Simulation summary

## Be + Ir system (two neutral atoms in free space), lowest electronic state identified
scalar-relativistic r2SCAN results
highest occupied orbital energy (1 Å apart): -4.89 eV
highest occupied orbital energy (1.1 Å apart): -5.27 eV
highest occupied orbital energy (1.2 Å apart): -5.20 eV
highest occupied orbital energy (1.3 Å apart): -5.67 eV
highest occupied orbital energy (1.4 Å apart): -5.41 eV
highest occupied orbital energy (1.5 Å apart): -5.21 eV

## Si + S system (two neutral atoms in free space), lowest electronic state identified
scalar-relativistic r2SCAN results
highest occupied orbital energy (0.9 Å apart): -3.82 eV
highest occupied orbital energy (1 Å apart): -4.09 eV
highest occupied orbital energy (1.1 Å apart): -4.62 eV
highest occupied orbital energy (1.2 Å apart): -5.22 eV
highest occupied orbital energy (1.3 Å apart): -5.72 eV
highest occupied orbital energy (1.4 Å apart): -6.10 eV

## Cl + Tc system (two neutral atoms in free space), lowest electronic state identified
scalar-relativistic r2SCAN results
highest occupied orbital energy (1.2 Å apart): -4.39 eV
highest occupied orbital energy (1.3 Å apart): -4.38 eV
highest occupied orbital energy (1.4 Å apart): -4.32 eV
highest occupied orbital energy (1.5 Å apart): -4.33 eV
highest occupied orbital energy (1.6 Å apart): -4.26 eV
highest occupied orbital energy (1.8 Å apart): -4.13 eV

## N + Lu system (two neutral atoms in free space), lowest electronic state identified
scalar-relativistic r2SCAN results
highest occupied orbital energy (1.1 Å apart): -3.44 eV
highest occupied orbital energy (1.2 Å apart): -3.52 eV
highest occupied orbital energy (1.3 Å apart): -3.86 eV
highest occupied orbital energy (1.4 Å apart): -4.00 eV
highest occupied orbital energy (1.5 Å apart): -3.64 eV
highest occupied orbital energy (1.6 Å apart): -3.99 eV

## an isolated pair of neutral B and Zn atoms, lowest electronic state found
scalar-relativistic r2SCAN results
highest occupied orbital energy (0.8 Å apart): -6.16 eV
highest occupied orbital energy (0.9 Å apart): -6.10 eV
highest occupied orbital energy (1 Å apart): -5.97 eV
highest occupied orbital energy (1.1 Å apart): -5.80 eV
highest occupied orbital energy (1.2 Å apart): -5.61 eV
highest occupied orbital energy (1.3 Å apart): -5.42 eV

## Y + Bi system (two neutral atoms in free space), lowest electronic state identified
scalar-relativistic r2SCAN results
highest occupied orbital energy (1.4 Å apart): -3.79 eV
highest occupied orbital energy (1.5 Å apart): -3.80 eV
highest occupied orbital energy (1.6 Å apart): -3.41 eV
highest occupied orbital energy (1.8 Å apart): -3.91 eV
highest occupied orbital energy (2 Å apart): -4.06 eV
highest occupied orbital energy (2.2 Å apart): -4.15 eV

## N + Hf system (two neutral atoms in free space), lowest electronic state identified
scalar-relativistic r2SCAN results
highest occupied orbital energy (1.1 Å apart): -3.68 eV
highest occupied orbital energy (1.2 Å apart): -3.92 eV
highest occupied orbital energy (1.3 Å apart): -4.20 eV
highest occupied orbital energy (1.4 Å apart): -4.50 eV
highest occupied orbital energy (1.5 Å apart): -4.80 eV

## Zr + Ta system (two neutral atoms in free space), lowest electronic state identified
scalar-relativistic r2SCAN results
highest occupied orbital energy (0.35 Å apart): -3.67 eV
highest occupied orbital energy (0.4 Å apart): -2.77 eV
highest occupied orbital energy (0.45 Å apart): -4.41 eV
highest occupied orbital energy (0.5 Å apart): -4.92 eV
highest occupied orbital energy (0.6 Å apart): -4.50 eV
highest occupied orbital energy (0.7 Å apart): -4.58 eV

## Mo + Hf system (two neutral atoms in free space), lowest electronic state identified
scalar-relativistic r2SCAN results
highest occupied orbital energy (1.4 Å apart): -3.41 eV
highest occupied orbital energy (1.5 Å apart): -3.00 eV
highest occupied orbital energy (1.6 Å apart): -3.52 eV
highest occupied orbital energy (1.8 Å apart): -3.53 eV
highest occupied orbital energy (2 Å apart): -3.77 eV
highest occupied orbital energy (2.2 Å apart): -3.58 eV

## an isolated pair of neutral He and Fe atoms, lowest electronic state found
scalar-relativistic r2SCAN results
highest occupied orbital energy (0.25 Å apart): -5.09 eV
highest occupied orbital energy (0.3 Å apart): -5.13 eV
highest occupied orbital energy (0.35 Å apart): -5.22 eV
highest occupied orbital energy (0.4 Å apart): -5.34 eV
highest occupied orbital energy (0.45 Å apart): -5.46 eV
highest occupied orbital energy (0.5 Å apart): -5.53 eV

## Be + C system (two neutral atoms in free space), lowest electronic state identified
scalar-relativistic r2SCAN results
highest occupied orbital energy (1.2 Å apart): -4.70 eV
highest occupied orbital energy (1.3 Å apart): -4.73 eV
highest occupied orbital energy (1.4 Å apart): -4.83 eV

## O + Xe system (two neutral atoms in free space), lowest electronic state identified
scalar-relativistic r2SCAN results
highest occupied orbital energy (0.5 Å apart): -3.74 eV
highest occupied orbital energy (0.6 Å apart): -3.43 eV
highest occupied orbital energy (0.7 Å apart): -2.62 eV
highest occupied orbital energy (0.8 Å apart): -4.50 eV
highest occupied orbital energy (0.9 Å apart): -5.90 eV
highest occupied orbital energy (1 Å apart): -5.67 eV

## an isolated pair of neutral S and Ga atoms, lowest electronic state found
scalar-relativistic r2SCAN results
highest occupied orbital energy (0.2 Å apart): -4.61 eV
highest occupied orbital energy (0.25 Å apart): -3.93 eV
highest occupied orbital energy (0.3 Å apart): -2.87 eV
highest occupied orbital energy (0.35 Å apart): -3.08 eV
highest occupied orbital energy (0.4 Å apart): -3.63 eV
highest occupied orbital energy (0.45 Å apart): -3.20 eV

## Y + Tl system (two neutral atoms in free space), lowest electronic state identified
scalar-relativistic r2SCAN results
highest occupied orbital energy (2.4 Å apart): -3.87 eV
highest occupied orbital energy (2.6 Å apart): -3.91 eV

## an isolated pair of neutral Kr and Rb atoms, lowest electronic state found
scalar-relativistic r2SCAN results
highest occupied orbital energy (0.3 Å apart): -3.36 eV
highest occupied orbital energy (0.35 Å apart): -3.68 eV
highest occupied orbital energy (0.4 Å apart): -3.28 eV
highest occupied orbital energy (0.45 Å apart): -2.93 eV
highest occupied orbital energy (0.5 Å apart): -2.41 eV
highest occupied orbital energy (0.6 Å apart): -4.07 eV

## Si + Co system (two neutral atoms in free space), lowest electronic state identified
scalar-relativistic r2SCAN results
highest occupied orbital energy (0.5 Å apart): -4.99 eV
highest occupied orbital energy (0.6 Å apart): -4.85 eV
highest occupied orbital energy (0.7 Å apart): -5.24 eV
highest occupied orbital energy (0.8 Å apart): -4.83 eV
highest occupied orbital energy (0.9 Å apart): -3.96 eV
highest occupied orbital energy (1 Å apart): -3.60 eV

## As + Ta system (two neutral atoms in free space), lowest electronic state identified
scalar-relativistic r2SCAN results
highest occupied orbital energy (0.8 Å apart): -4.26 eV
highest occupied orbital energy (0.9 Å apart): -3.53 eV
highest occupied orbital energy (1 Å apart): -4.39 eV
highest occupied orbital energy (1.1 Å apart): -3.63 eV
highest occupied orbital energy (1.2 Å apart): -4.02 eV
highest occupied orbital energy (1.3 Å apart): -3.72 eV

## V + Pt system (two neutral atoms in free space), lowest electronic state identified
scalar-relativistic r2SCAN results
highest occupied orbital energy (0.3 Å apart): -5.53 eV
highest occupied orbital energy (0.35 Å apart): -5.13 eV
highest occupied orbital energy (0.4 Å apart): -3.18 eV
highest occupied orbital energy (0.45 Å apart): -3.27 eV
highest occupied orbital energy (0.5 Å apart): -3.42 eV
highest occupied orbital energy (0.6 Å apart): -3.75 eV

## P + Sr system (two neutral atoms in free space), lowest electronic state identified
scalar-relativistic r2SCAN results
highest occupied orbital energy (0.2 Å apart): -4.54 eV
highest occupied orbital energy (0.25 Å apart): -6.06 eV
highest occupied orbital energy (0.3 Å apart): -5.69 eV
highest occupied orbital energy (0.35 Å apart): -4.54 eV
highest occupied orbital energy (0.4 Å apart): -3.73 eV
highest occupied orbital energy (0.45 Å apart): -3.03 eV

## Cd + La system (two neutral atoms in free space), lowest electronic state identified
scalar-relativistic r2SCAN results
highest occupied orbital energy (2.4 Å apart): -3.18 eV
highest occupied orbital energy (2.6 Å apart): -3.26 eV
highest occupied orbital energy (2.8 Å apart): -3.29 eV
highest occupied orbital energy (3 Å apart): -3.33 eV

## an isolated pair of neutral Ga and Cd atoms, lowest electronic state found
scalar-relativistic r2SCAN results
highest occupied orbital energy (0.3 Å apart): -2.92 eV
highest occupied orbital energy (0.35 Å apart): -2.07 eV
highest occupied orbital energy (0.4 Å apart): -3.33 eV
highest occupied orbital energy (0.45 Å apart): -6.59 eV
highest occupied orbital energy (0.5 Å apart): -5.64 eV
highest occupied orbital energy (0.6 Å apart): -4.94 eV

## B + P system (two neutral atoms in free space), lowest electronic state identified
scalar-relativistic r2SCAN results
highest occupied orbital energy (0.07 Å apart): -1.96 eV
highest occupied orbital energy (0.1 Å apart): -2.48 eV
highest occupied orbital energy (0.125 Å apart): -2.52 eV
highest occupied orbital energy (0.15 Å apart): -1.97 eV
highest occupied orbital energy (0.2 Å apart): -6.87 eV
highest occupied orbital energy (0.25 Å apart): -9.52 eV

## Cr + Cu system (two neutral atoms in free space), lowest electronic state identified
scalar-relativistic r2SCAN results
highest occupied orbital energy (1.2 Å apart): -3.98 eV
highest occupied orbital energy (1.3 Å apart): -3.91 eV
highest occupied orbital energy (1.4 Å apart): -3.84 eV
highest occupied orbital energy (1.5 Å apart): -3.78 eV
highest occupied orbital energy (1.6 Å apart): -3.78 eV
highest occupied orbital energy (1.8 Å apart): -3.88 eV

## Rh + Pd system (two neutral atoms in free space), lowest electronic state identified
scalar-relativistic r2SCAN results
highest occupied orbital energy (1.4 Å apart): -4.26 eV
highest occupied orbital energy (1.5 Å apart): -4.20 eV
highest occupied orbital energy (1.6 Å apart): -4.17 eV
highest occupied orbital energy (1.8 Å apart): -4.69 eV
highest occupied orbital energy (2 Å apart): -4.79 eV
highest occupied orbital energy (2.2 Å apart): -4.93 eV